{"compound": "AlN", "system": "complex of Si at the Al position and an Al monovacancy, charge 0, spin 1, about C1 symmetry, nucleus: Al with 4 N at 1.86 to 1.92 Å, 5.03 Å from the atom with the most spin", "method": "r2SCAN on HSE06 geometries", "²⁷Al C_Q [MHz]": -3.79, "atomic spin population (Voronoi partitioning) [electrons]": -0.002}
{"compound": "alpha-Al2O3", "space_group": "R-3c", "system": "Ga on Al's site next to interstitial Cu, charge 0, spin 1/2, about C3 symmetry, nucleus: Al with 6 O at 1.84 to 1.99 Å, 3.35 Å from the atom with the most spin, mean of 3 alike", "method": "PBEsol on HSE06 geometries", "remark": "this charge is never the stable one; the sign means little, as η is near 1", "²⁷Al C_Q [MHz]": -2.48}